First-principles data

C_O with an additional H near the a-SiO2/a-InGaZnO4 interface, model 2 (3.7 Å into the amorphous InGaZnO4 from interface 1) was studied in r²SCAN (remark: one site in one model; one charge is only metastable; the glass itself may hold the carrier; includes a wider rearrangement of the stack; an unsure charge correction; the same calculation in HSE06 missed its lab check), where its +3/+2 trap level above the valence band edge of amorphous InGaZnO4 equals 2.07 eV.